With PET-OMat-S (machine-learned potential), we obtain for ZrPt5As in P4/mmm a heat of formation of -0.72 eV per atom. With WC, we obtain for Sc3SbSe2Te4 in R3m (remark: doubtful: it includes the strain energy of another functional's geometry) a heat of formation of -1.05 eV per atom. Calculations on ordered Hg0.25Cd0.75S in P-4m2 with DFT (PBEsol) yield a heat of formation of -0.51 eV per atom. With DFT (r2SCAN), we obtain for Ta3TiW4 in Cmmm a heat of formation of -0.04 eV per atom. Calculations on HfZr3O2 in C2/m with DFT (PBEsol) yield a heat of formation of -1.89 eV per atom. Calculations on Sc2InAl3N6 in P-3m1 with DFT (r2SCAN) yield a heat of formation of -1.37 eV per atom. Calculations on LiVN2 in I-42d with vdW-DF-cx yield a heat of formation of -1.14 eV per atom. Calculations on RuPdAlGa in Pmmm with TPSS yield a heat of formation of -0.70 eV per atom. With DFT-LDA, we obtain for Ba2Sr2AsSbCl2 in P2/m (remark: doubtful: it includes the strain energy of another functional's geometry) a heat of formation of -1.68 eV per atom. With hybrid DFT (HSE06), we obtain for AgAuAlGaSe4 in I-4 a heat of formation of -0.59 eV per atom. Calculations on Co7Ga in Fm-3m with DFT (PBEsol) yield a heat of formation of -0.01 eV per atom. Calculations on La2Ni3PdAs4 in C222 with DFT (PBEsol) yield a heat of formation of -0.88 eV per atom. Calculations on CaFeCoP2 in I-4m2 with DFT (PBEsol) yield a heat of formation of -0.96 eV per atom. Calculations on Ni2Sn in Pmmn with DFT-LDA (remark: doubtful: it includes the strain energy of another functional's geometry) yield a heat of formation of 0.02 eV per atom. Calculations on Mn2GaC MAX phase in P63/mmc with MS1 yield a heat of formation of -0.15 eV per atom. Calculations on TiAgAl in P63/mmc with DFT (PBEsol) yield a heat of formation of -0.20 eV per atom.